Calculated properties

Task: estimate the the learned potential PET-MAD, at its own relaxed structure and not DFT's result for Na2Ag2GeSe4 in Pban.
Answer: volume by a learned potential 32.55 Å³ per atom, formation energy by a learned potential -0.576 eV per atom and energy above rivals by a learned potential 82 meV per atom

Task: estimate the r2SCAN+rVV10 result for TiTl$_4$Te$_4$ in P2$_1$/c.
Answer: volume 35 Å³ per atom

Q: What does DD-RSH-CAM with spin-orbit coupling give for Rb$_2$SbBrCl$_4$ in I4mm?
A: The calculated excess of the least direct gap over the band gap by DD-RSH-CAM is 0.32 eV.

Q: What does DFT (r2SCAN) give for LuMnFeO4 in P2/m?
A: The density is 6.72 g/cm³, the energy above competing phases is 33 meV/atom and the cohesive energy is 5.91 eV/atom.

Task: estimate the an optimally tuned hybrid with spin-orbit coupling result for rhombohedral Bi2MgO6Ti in No. 146.
Answer: calculated band gap 3.9 eV

Task: estimate the r2SCAN+rVV10 result for Ta2O2N in P-3m1.
Answer: net magnetic moment 0.0 μB per atom

Q: What does DFT (r2SCAN) give for VTaBaN$_4$ in I-4 (treated as non-magnetic)?
A: The formation energy is -1.2 eV per atom.

Task: estimate the r2SCAN+U result for NiCs$_2$O$_3$ in P-1.
Answer: density 4.76 g/cm³ and energy above competing phases 72 meV/atom

Q: What does r2SCAN+rVV10 give for CaOHBr in P6$_3$mc?
A: The formation energy is -2.2 eV per atom.

Q: What does DFT-PBE give for CuLaBaTe$_3$ in Cmcm?
A: The net magnetic moment is 0.0 μB per atom.

Task: estimate the DFT (r2SCAN) result for NpSc$_6$O$_{12}$ in R-3.
Answer: formation energy -3.7 eV per atom

Q: What does DFT-PBE give for ZnNaSb in P6$_3$mc?
A: The formation energy is -0.3 eV per atom.